Ca6MnCu22 in Fm-3m | DFT (r2SCAN) (remark: the magnetic order is undecided) | magnetization M 0.14 μB/atom
TaVB2 in Pmc21 | DFT (r2SCAN) | magnetization M 0.00 μB/atom
Li5MgSbSe2 in Imm2, orthorhombic | r2SCAN+rVV10 | magnetization M 0.00 μB/atom
defect chalcopyrite ZnAl2Te4 | DFT (r2SCAN) | magnetization M 0.00 μB/atom
Ti2MoB4C in R3m, rhombohedral | DFT (r2SCAN) | magnetization M 0.00 μB/atom
LaCu3 in R-3m, rhombohedral | r2SCAN+rVV10 | magnetization M 0.00 μB/atom
AgBiCuSbS4 in Pmn21, orthorhombic | r2SCAN+D4 | magnetization M 0.00 μB/atom
Rb3BaIn2Hf2SbO12 in P3m1, trigonal | DFT-PBEsol | magnetization M 0.00 μB/atom
CaAl2Si2-type BaCd2As2 | r2SCAN+rVV10 | magnetization M 0.00 μB/atom
Tl2Te in Fm-3m | DFT-PBEsol | magnetization M 0.00 μB/atom
Ni2O3 in C2/m, monoclinic | r2SCAN+U | magnetization M 0.00 μB/atom
Sr12PbBi5PtSc5O36 in P1 | r2SCANh | magnetization M 0.00 μB/atom
Sn4Nb8W5O39 in P4, tetragonal | DFT (r2SCAN) | magnetization M 0.00 μB/atom
Mg19OsS20 in Pmmm, orthorhombic | r2SCAN+rVV10 | magnetization M 0.00 μB/atom
Cr2CoB2 in Immm, orthorhombic | DFT (r2SCAN) | magnetization M 0.00 μB/atom
NbTe in P63/m | DFT (r2SCAN) | magnetization M 0.00 μB/atom
Cs2Ir2Cu4P5 in I4/mmm, tetragonal | DFT-PBEsol | magnetization M 0.00 μB/atom
SrLaInSeS3 in Pnma, orthorhombic | r2SCAN+rVV10 | magnetization M 0.00 μB/atom
Mg3Rh4Hg2H in I4/mmm, tetragonal | DFT (r2SCAN) | magnetization M 0.00 μB/atom
Tl7TcP8O16F16 in C2/m, monoclinic | r2SCAN+rVV10 (remark: the magnetic order is undecided) | magnetization M 0.08 μB/atom
BaRhPdBi2 in P21/m, monoclinic | r2SCAN+rVV10 | magnetization M 0.00 μB/atom
Mg12TeS11 in P21/m | DFT (r2SCAN) | magnetization M 0.00 μB/atom
Zn7Be24GeTe32 in P-43m, cubic | r2SCANh | magnetization M 0.00 μB/atom
AgSbS2 in Pnma, orthorhombic | r2SCAN+D4 | magnetization M 0.00 μB/atom
Rb3CoSe3 in Cmce, orthorhombic | r2SCAN+rVV10 | magnetization M 0.00 μB/atom
Sc8ON7 in Fm-3m, cubic | DFT (r2SCAN) | magnetization M 0.00 μB/atom
NiZrN2 in R-3m, rhombohedral | DFT (r2SCAN) | magnetization M 0.00 μB/atom
IrGe2 in Fm-3m, cubic | DFT (r2SCAN) | magnetization M 0.00 μB/atom
CdBiSb in P1, triclinic | r2SCAN+rVV10 | magnetization M 0.00 μB/atom
Hf4PtC3 in P63/mmc | DFT (r2SCAN) | magnetization M 0.00 μB/atom
Cu3Hg2Al3Te8 in P-4, tetragonal | DFT (r2SCAN) | magnetization M 0.00 μB/atom
Cd3Te2Br2 in P42/nmc, tetragonal | r2SCAN+rVV10 | magnetization M 0.00 μB/atom